Calculated properties

* Al₂S₃ (R-3c, No. 167), at 4 GPa: r2SCAN a-axis length 5.972 Å, unit-cell parameter c 16.17 Å, ρ_calc 2.995 g/cc, average nearest-neighbor distance 2.347 Å, mean distance d_avg of the 6 nearest atoms from the Al site 2.389 Å; vs measured: Al2S3 (γ, R-3c) at ambient pressure: density = 2.36 g/cm³
* hexagonal MoTe₂, -2% biaxial strain in the (0001) plane: r2SCAN+rVV10 a-axis length 3.475 Å, unit-cell parameter c 14.36 Å, ρ_calc 7.765 g/cc, average nearest-neighbor distance 2.711 Å, minimum distance from Mo to its nearest neighbors 2.711 Å, maximum first-shell bond length around molybdenum 2.711 Å; vs measured: unstrained MoTe2 (C7, P63/mmc): a = 3.51, c = 14 Å; unstrained MoTe2 (hexagonal, P63/mmc): density = 7.78 g/cm³ (powder, theoretical density from lattice constants)
* SnGeO4 (Pmmm), +3% uniaxial strain along [100]: HSE06 a-axis length 3.123 Å, unit-cell edge length b 6.421 Å, unit-cell parameter c 6.459 Å, ρ_calc 6.547 g/cc, average nearest-neighbor distance 1.945 Å, minimum distance from Sn to its nearest neighbors 1.969 Å
* HfTi₂SiO₈ (Cmm2, No. 35), at 3 GPa: HSE06 a-axis length 6.363 Å, unit-cell edge length b 6.427 Å, unit-cell parameter c 5.908 Å, ρ_calc 5.915 g/cc, average nearest-neighbor distance 1.860 Å, minimum distance from Ti to its nearest neighbors 1.912 Å
* Cs₂PbBrI₃ (Immm, No. 71), +0.8% biaxial strain in the (001) plane: r2SCAN a-axis length 5.981 Å, unit-cell edge length b 6.309 Å, unit-cell parameter c 19.41 Å, ρ_calc 4.234 g/cc, average nearest-neighbor distance 3.318 Å, minimum distance from Br to its nearest neighbors 2.991 Å
* fluorite-type SrCl₂: r2SCAN a-axis length 6.998 Å, ρ_calc 3.073 g/cc, average nearest-neighbor distance 3.030 Å, mean separation ⟨d⟩ between strontium and its 8 closest neighbors 3.030 Å; vs measured: a = 6.99 Å (CaF2 type), density = 3.05 g/cm³ (cubic)
* CdZn₅S₃Se₃ (P3m1, No. 156): r2SCAN a-axis length 3.961 Å, unit-cell parameter c 19.50 Å, ρ_calc 4.843 g/cc, average nearest-neighbor distance 2.394 Å
* zinc-blende InSb (F-43m), at 3 GPa: r2SCAN a-axis length 6.428 Å, ρ_calc 5.918 g/cc, average nearest-neighbor distance 2.783 Å, minimum distance from In to its nearest neighbors 2.783 Å, maximum first-shell bond length around indium 2.783 Å, volume change -5.862 %; vs measured: InSb (F-43m) at ambient pressure: a = 6.46 Å, density = 5.775 g/cm³ (298 K)
* InScAl₃N₅ (R3m, No. 160), -1.2% uniaxial strain along [0001]: r2SCAN a-axis length 3.251 Å, unit-cell parameter c 39.73 Å, ρ_calc 4.257 g/cc, average nearest-neighbor distance 1.932 Å, minimum distance from Sc to its nearest neighbors 2.026 Å, maximum first-shell bond length around scandium 2.117 Å
* Ti₃O₄ (I4/mmm, No. 139): r2SCAN a-axis length 4.124 Å, unit-cell parameter c 8.158 Å, ρ_calc 4.968 g/cc, average nearest-neighbor distance 2.049 Å
* Cd5S2Se3 (R3m), +1% biaxial strain in the (0001) plane: HSE06 a-axis length 4.312 Å, unit-cell parameter c 51.93 Å, ρ_calc 5.142 g/cc, average nearest-neighbor distance 2.606 Å, minimum distance from Cd to its nearest neighbors 2.552 Å, maximum first-shell bond length around cadmium 2.664 Å
* GaP: r2SCAN a-axis length 5.451 Å, ρ_calc 4.129 g/cc, average nearest-neighbor distance 2.361 Å, mean separation ⟨d⟩ between gallium and its 4 closest neighbors 2.361 Å; vs measured: a = 5.451 Å (zincblende, 298 K), density = 4.13 g/cm³ (zincblende, 300 K)
* InAl2As3 (Pmn21): r2SCAN a-axis length 4.108 Å, unit-cell edge length b 12.37 Å, unit-cell parameter c 5.802 Å, ρ_calc 4.431 g/cc, average nearest-neighbor distance 2.479 Å
* Mg2Zn3O5 (I4/mmm): r2SCAN a-axis length 3.005 Å, unit-cell parameter c 21.22 Å, ρ_calc 5.628 g/cc, average nearest-neighbor distance 2.115 Å, minimum distance from Zn to its nearest neighbors 2.115 Å, maximum first-shell bond length around zinc 2.145 Å
* CaZrIr₂ (P4/mmm, No. 123): r2SCAN a-axis length 3.240 Å, unit-cell parameter c 7.168 Å, ρ_calc 11.38 g/cc, average nearest-neighbor distance 2.844 Å
* GaAl₂P₂Sb (I-4m2, No. 119), -1.2% uniaxial strain along [001]: r2SCAN a-axis length 4.042 Å, unit-cell parameter c 16.93 Å, ρ_calc 3.690 g/cc, average nearest-neighbor distance 2.433 Å, minimum distance from Sb to its nearest neighbors 2.600 Å, maximum first-shell bond length around antimony 2.600 Å
* Cs₂CaCd₂S₄ (C2/m, No. 12): r2SCAN a-axis length 16.05 Å, unit-cell edge length b 4.238 Å, unit-cell parameter c 8.143 Å, ρ_calc 4.150 g/cc, average nearest-neighbor distance 2.787 Å, cell angle beta (conventional cell) 107.8 °
* Cd₂ZnS₃ (P6₃mc, No. 186): r2SCAN a-axis length 4.028 Å, unit-cell parameter c 19.98 Å, ρ_calc 4.572 g/cc, average nearest-neighbor distance 2.438 Å
* InS (C2/m, No. 12): r2SCAN+D3(BJ) a-axis length 6.717 Å, unit-cell edge length b 3.878 Å, unit-cell parameter c 8.443 Å, ρ_calc 4.601 g/cc, average nearest-neighbor distance 2.522 Å, mean separation ⟨d⟩ between sulfur and its 3 closest neighbors 2.522 Å; vs measured: InS (orthorhombic, Pnnm): density = 5.2 g/cm³ (298 K)
* Ti₂SSe₃ (P-3m1, No. 164): r2SCAN+rVV10 a-axis length 7.001 Å, unit-cell parameter c 6.046 Å, ρ_calc 4.719 g/cc, average nearest-neighbor distance 2.496 Å
* Rh₂CuGe (Fm-3m, No. 225): r2SCAN a-axis length 5.937 Å, ρ_calc 10.85 g/cc, average nearest-neighbor distance 2.571 Å
* Zr₂FeIn (P4/mmm, No. 123): PBEsol a-axis length 3.143 Å, unit-cell parameter c 7.520 Å, ρ_calc 7.893 g/cc, average nearest-neighbor distance 2.816 Å
* PbTe (P6₃/mmc, No. 194), +1.2% biaxial strain in the (11-20) plane: r2SCAN a-axis length 4.571 Å, unit-cell parameter c 8.024 Å, ρ_calc 7.755 g/cc, average nearest-neighbor distance 3.299 Å, minimum distance from Pb to its nearest neighbors 3.299 Å, maximum first-shell bond length around lead 3.308 Å; vs measured: unstrained PbTe (Fm-3m): density = 8.16 g/cm³ (given as specific gravity)
* Al₂ZrO₅ (Cmcm, No. 63), +0.5% biaxial strain in the (001) plane: r2SCAN a-axis length 3.651 Å, unit-cell edge length b 9.583 Å, unit-cell parameter c 10.24 Å, ρ_calc 4.174 g/cc, average nearest-neighbor distance 1.888 Å, minimum distance from O to its nearest neighbors 1.820 Å